Calculated properties

formula & symmetry & theory & mean atomic volume [Å3/atom] \\
\hline
tetragonal La2ReO5 & I4/m & r2SCAN+rVV10 & 14.9 \\
tetragonal NdCu2Si2 & I4/mmm & r2SCAN & 16.4 \\